Computed values

crystal  case  theory  remark  ΔG$_{PC}$ relative to isolated reactants (T = 25 °C) [kJ mol⁻¹]
SiH$_3$-SiH$_3$/OH⁻ etch reaction (silicon cluster model, Si-Si bond breaking, aqueous)  associative attack at 1 molar etchant, with 3 more water molecules included explicitly  DLPNO-CCSD(T)/CBS//B3LYP-D4 plus ωB97M-V/SMD solvation  this method missed its lab check  -70.7
Si(NH$_2$)$_2$(OH)-NHSiH$_3$ + N(CH$_3$)$_4$⁺/OH⁻ reaction in water (Si–N cleavage, silicon nitride cluster model)  associative reaction path, 1 M etchant as a preformed complex, 3 added explicit waters  r2SCAN-D4/SMD//B3LYP-D4  this method missed its lab check  -36.9
the aqueous cleavage of the Si-N bond of SiF3-NHSiH3 (a cluster model of silicon nitride) by HF with H3O⁺  3 further explicit waters, etchant at 1 mol/L, its parts already together, associative path  ωB97M-V/SMD//B3LYP-D4  this method missed its lab check; a structure keeps a stray imaginary mode  -73.4
wet-etch step in which aqueous HF$_2$⁻ breaks the Si-O bond of the SiO$_2$ cluster model Si(OSiH$_3$)F$_2$-OSiH$_3$  associative attack at 1 molar etchant, with 3 more water molecules included explicitly  ωB97M-V/C-PCM//B3LYP-D4  this method missed its lab check  -9.9
OH⁻-induced rupture of the Ge–Ge bond in the model germanium cluster Ge(GeH$_3$)(OH)$_2$-GeH$_3$ in water with N(CH$_3$)$_4$⁺ present  associative reaction path, 1 M etchant as a preformed complex, 3 added explicit waters  r2SCAN-D4/SMD//B3LYP-D4  this method missed its lab check  -8.6
Si–N bond cleavage by aqueous H$_2$PO$_4$⁻ in the silicon nitride cluster model Si(NH$_2$)$_2$F-NHSiH$_3$  associative attack at 1 molar etchant, with 3 more water molecules included explicitly  r2SCAN-D4/SMD//B3LYP-D4  this method missed its lab check; a structure keeps a stray imaginary mode  -56.9
splitting of the silicon model compound Si(OH)$_3$-SiH$_2$OH at the Si-Si bond by HF in water  associative attack at 1 molar etchant, with 3 more water molecules included explicitly  ωB97M-V/C-PCM//B3LYP-D4  this method missed its lab check  -135.5
the aqueous cleavage of the Al-O bond of AlF2(H2O)-OAl(OH)2(H2O) (a cluster model of Al2O3) by HF2⁻  3 further explicit waters, etchant at 1 mol/L, a path on which the metal first binds the new group  LC-ωPBE-D3(BJ)/SMD//B3LYP-D4  this method missed its lab check; includes the metal's uptake of water; the metal may hold too few waters; forms with a further bridge, which can be much lower, were left out  -41.8